First-principles data

## reaction Ta(N(CH3)2)2N* + H* → Ta(N(CH3)2)N* + HN(CH3)2* on N-terminated ε-TaN(10-11)
rev-vdW-DF2 results
remark: this method missed its lab check; the saddle is only one stage's, and another may be higher; DFT didn't follow the whole path
activation barrier from the separately adsorbed reactants: 2.26 eV

## InGaZnO₄ (amorphous, low density, 5.53 g/cm³), O atom (bonded to 1 In and 2 Ga; 2.88 Å from the defect) at interstitial H (charge +1; as a hydroxyl; nearest metals Ga at 2.3 Å, Ga at 2.3 Å, Zn at 2.5 Å, In at 2.9 Å and In at 3.0 Å)
HSE06 on r2SCAN geometries results
remark: such values missed their lab check; a learned potential made the glass; includes a lasting rearrangement of the glass
quadrupole coupling C_Q of ¹⁷O: 5.34 MHz

## gas-phase EI fragmentation ScBr₂(NH₂) + e⁻ → [ScBr(NH₂)]⁺ + Br + 2e⁻
B2GP-PLYP-D3(BJ)//ωB97X-D3(BJ) results
remark: not checked against measurements
thermochemical threshold energy at 0 K: 11.14 eV

## sigma-9 symmetric tilt boundary in face-centred cubic gold ((221) plane, [11̄0] rotation axis)
r²SCAN results
remark: this method missed its lab check
grain boundary energy: 0.301 J/m²
excess volume per area: 0.35 Å

## clean W(100) surface, one impact of a neutral 8 eV He atom, incidence along the surface normal, impact parameter 0.42 Å with respect to first-layer W and 1.76 Å with respect to W at 1.5 Å depth, surface temperature 0 K, depth counted downward from the top host atom
r2SCAN molecular dynamics results
remark: one trajectory, not a mean
kinetic energy of the slab (at 0.7 fs): 0.00 eV
kinetic energy of the slab (at 4 fs): 0.00 eV
kinetic energy of the slab (at 7.3 fs): 0.00 eV
kinetic energy of the slab (at 10.7 fs): 0.00 eV
kinetic energy of the slab (at 13.7 fs): 0.10 eV
kinetic energy of the slab (at 16.4 fs): 0.42 eV

## cyclo[C(CH₃)CH₂CH₂CH₂CH₂]* → cyclo[C(CH₃)CH₂CH₂CH₂CH]* + H* on Pt(111)
rev-vdW-DF2 results
C-H distance in the transition state (breaking bond): 1.48 Å
magnitude of the transition state's imaginary frequency (rigid slab): 710 cm-1
net Bader charge on the adsorbate in the transition state: 0.26 e
zero-point correction to the forward barrier: -0.11 eV

## diamond cubic silicon, Cu_Si center, charge 0, spin 1/2, about Cs symmetry, nucleus: Si with 1 Cu at 2.28 Å and 3 Si at 2.32 to 2.37 Å, 3.8 Å from the atom with the most spin
HSE06 results
remark: not the lowest state that a search found; not HSE06's ground state; may be spin-contaminated; sensitive to the k-mesh
net spin on the atom (in its Voronoi cell): 0.113 electrons
net s spin on the atom (in its PAW sphere): 0.008 electrons
net p spin on the atom (in its PAW sphere): 0.044 electrons
net d spin on the atom (in its PAW sphere): 0.002 electrons

## gas-phase reaction GaI2 → GaI + I
ωB97M(2)//PBE0-D3(BJ) results
remark: not checked against measurements
bond dissociation enthalpy at 298 K: 97.2 kJ/mol

## oxygen interstitial (O_i) in a-In-Ga-Zn-O with In:Ga:Zn = 3:1:2, site geometry at q = 0: peroxide, O(1)–Ga 1.92 Å, O(1)–Zn 1.98 Å, O(2)–Ga 2.02, 2.09 Å
HSE06 results
remark: a learned potential made the glass; not checked against measurements, and a related check on crystals missed; a single hole may be bound too weakly; one site in one model
effective correlation energy U: -1.61 eV

## gas-phase dissociative ionization e⁻ + TiCpF → TiF⁺ + Cp + 2 e⁻
r2SCAN-D4//ωB97X-D3(BJ) results
remark: not checked against measurements
thermochemical threshold energy at 0 K: 11.42 eV

## wurtzite beryllium oxide (P6₃mc, No. 186), Mgᵢ center
HSE06 results
remark: the carriers may be the host's own; a lower state may be missing; the guest may have taken a host atom's site; the host's gap may be too narrow; this method missed its lab check
transition level above valence band (+2/0): 6.46 eV
transition level below conduction band (+2/0): 3.10 eV

## amorphous Si₃N₄ with surface densities of 4.3 NH₂ and 4.3 NH per nm², reaction [CH3O3S]* + MoCl5 → Cl* + [CH3O3S]MoCl4 at a full inhibitor layer of methanesulfonic acid (bound by MeSO3H + NH2* → CH3SO3* + NH3; 3.4 per nm²), 1.16 nm² periodic slab, gas held at 10 Pa
transition-state theory on rev-vdW-DF2//r2SCAN+rVV10 results
remark: not checked against measurements; its edge-sharing tetrahedra may be unusually reactive; one patch of a glass that a learned potential made; the slab has a lower form; with estimated vibrations
log10 of the rate constant of the reaction from the adsorbed state in s⁻¹ (400 °C): -3.2

## Al(CH3CH(CH2)CH3)2(acac) adsorbed on Al-terminated θ-CuAl2(001), acac: acetylacetonate
optB88-vdW//rev-vdW-DF2 results
remark: the same calculation in rev-vdW-DF2 missed its lab check
adsorption energy (negative if bound): -2.30 eV
formation energy (against Al(s), CH4(g), H2O(g) and H2(g)): 5.83 eV

## lone In ad-atom directly on InAs(110), with no layer in between
transition-state theory on rev-vdW-DF2 with r2SCAN+rVV10's prefactor results
remark: the same calculation in r2SCAN+rVV10 missed its lab check on barriers; only a scale, as the barrier is under 3 kT
rate per path of hopping in the easiest direction (400 °C): 7.3e+10 s⁻¹

## amorphous multicomponent oxide with In, Ga and Zn cations in a mole ratio of 3:2:1, Ga atom (bonded to 4 O at 1.82 to 1.90 Å), no defects, quench #1
HSE06 on r2SCAN geometries results
remark: such values missed their lab check; a learned potential made the glass
quadrupole coupling C_Q of ⁷¹Ga: -16.7 MHz

## the gas-phase dissociative electron attachment e⁻ + SiH2F(NsBu2) → SiH2(NsBu2)⁻ + F
ωB97M-V//ωB97X-D3(BJ) results
remark: not checked against measurements
thermochemical threshold energy at 0 K: 5.46 eV